Computed values

TeSe11 (C2) | PBE+D3(BJ) | calculated density 5.520 g/cm^3 | average nearest-neighbor distance 2.462 angstrom | cell parameter a 14.18 angstrom | lattice constant b 8.129 angstrom | cell length c 5.200 angstrom | ∠(a, c) of the conventional cell 90.29 deg
Na₂MgSeS (I2₁2₁2₁) | DFT-PBEsol | calculated density 2.312 g/cm^3 | average nearest-neighbor distance 2.654 angstrom | cell parameter a 6.315 angstrom | lattice constant b 6.330 angstrom | cell length c 13.03 angstrom | mean Se–neighbor distance (6 nearest neighbors) 2.784 angstrom